Simulation summary

compound	symmetry	case	theory	remark	surface energy [J/m²]
(100) PdPt4 surface	C2/m, no. 12	8.0 Å film	r²SCAN	doubtful: it includes the strain energy of another functional's geometry	2.0
(11-20) GaInSb2 surface	P3m1, no. 156	8.9 Å film	DFT-LDA	-	0.5